Calculated properties

compound & space group & case & theory & nearest-neighbor Fe-P distance (charge state 0) [Å] & displacement of Fe from the lattice site in charge state 0 [Å] & nearest-neighbor Fe-P distance (charge state -1) [Å] & displacement of Fe from the lattice site in charge state -1 [Å] \\
\hline
GaAl$_3$P$_4$ & No. 215 & iron substitutional on aluminum, an ordered alloy & HSE06 & 2.36 & 0.00 & 2.38 & 0.00 \\